First-principles data

a single Mo adatom on Mo(110) with Pd in a quarter of its top layer
functional: r2SCAN+rVV10
remark: not checked against measurements; the added element's arrangement is assumed
lowest-barrier direction's hop activation energy: 1.152 eV
E<sub>a</sub> (exchange mechanism, adatom with surface atom): 1.053 eV

gas-phase dissociative ionization e⁻ + Hf(NMe2)3(OiPr) → Hf(NMe2)2(OiPr) + NMe2⁺ + 2 e⁻
functional: ωB97M-V//ωB97X-D3(BJ)
remark: not checked against measurements; a ground state's spin is unsure; the ion is taken intact, though it has a lower isomer
thermochemical onset at 0 K: 12.93 eV